IrMoGe$_{2}$ (P2$_{1}$, #4), -2.4% biaxial strain in the (001) plane, other dimensions held; MACE-MPA-0 (machine-learned potential); ΔE vs. the undeformed cell: 20.60 meV/atom; mean in-plane normal stress in the tension-positive convention: -10.00 GPa
SrTiO3 (Amm2), -1.5% uniaxial strain along [001]; LDA (remark: doubtful); ΔE vs. the undeformed cell: 2.732 meV/atom; tension-positive uniaxial stress: -4.949 GPa
Al$_{3}$Ga$_{3}$NP$_{5}$ (Cm, #8), +2% uniaxial strain along [010]; PBE; ΔE vs. the undeformed cell: 2.940 meV/atom; tension-positive uniaxial stress: 2.480 GPa
Hf$_{2}$GeSiO$_{8}$ (I-4, #82), +2.4% biaxial strain in the (110) plane; MACE-MPA-0 (machine-learned potential); ΔE vs. the undeformed cell: 12.81 meV/atom; mean in-plane normal stress in the tension-positive convention: 8.034 GPa
NiFeB$_{2}$ (Amm2, #38), -1.5% biaxial strain in the (001) plane, other dimensions held; PBEsol (remark: doubtful); ΔE vs. the undeformed cell: 7.676 meV/atom
K$_{2}$ClBr (R-3m, #166), +1% biaxial strain in the (0001) plane; AM05; ΔE vs. the undeformed cell: 0.506 meV/atom; mean in-plane normal stress in the tension-positive convention: 0.230 GPa
SnSi$_{5}$Ge$_{6}$ (Cm, #8), +1.2% uniaxial strain along [100]; PET-OMAD-S (machine-learned potential); ΔE vs. the undeformed cell: 1.072 meV/atom; tension-positive uniaxial stress: 1.334 GPa
MoVN$_{2}$ (P-6m2, #187), -1% biaxial strain in the (0001) plane; MACE-MPA-0 (machine-learned potential); ΔE vs. the undeformed cell: 3.588 meV/atom; mean in-plane normal stress in the tension-positive convention: -6.155 GPa
W3GeSi5 (Cm), +3% uniaxial strain along [010], other dimensions held; PBEsol; ΔE vs. the undeformed cell: 16.94 meV/atom; tension-positive uniaxial stress: 12.81 GPa
Au (Fm-3m), +1.5% biaxial strain in the (001) plane; PBE (remark: doubtful); ΔE vs. the undeformed cell: -0.328 meV/atom
Ta2NbVO10 (Pm), +2% biaxial strain in the (100) plane, other dimensions held; r²SCAN; ΔE vs. the undeformed cell: 15.29 meV/atom; mean in-plane normal stress in the tension-positive convention: 9.116 GPa
tetragonal zinc difluoride, -3% uniaxial strain along [001]; PET-OMat-S (machine-learned potential); ΔE vs. the undeformed cell: 3.914 meV/atom; tension-positive uniaxial stress: -3.413 GPa
Al$_{2}$MnTe$_{4}$ (Fmm2, #42), -2.4% biaxial strain in the (001) plane, other dimensions held; MACE-MPA-0 (machine-learned potential); ΔE vs. the undeformed cell: 10.14 meV/atom; mean in-plane normal stress in the tension-positive convention: -2.223 GPa
W2C (P-31m), -2.25% biaxial strain in the (0001) plane; PET-OMAD-S (machine-learned potential); ΔE vs. the undeformed cell: 12.79 meV/atom; mean in-plane normal stress in the tension-positive convention: -7.423 GPa
Ge$_{2}$OF$_{2}$ (C2/m, #12), -1% biaxial strain in the (001) plane; vdW-DF-cx; ΔE vs. the undeformed cell: 0.313 meV/atom; mean in-plane normal stress in the tension-positive convention: -0.335 GPa
CrAgRb$_{2}$F$_{6}$ (Fm-3m, #225), -3% uniaxial strain along [110]; SevenNet-0 (machine-learned potential); ΔE vs. the undeformed cell: 1.672 meV/atom; tension-positive uniaxial stress: -1.034 GPa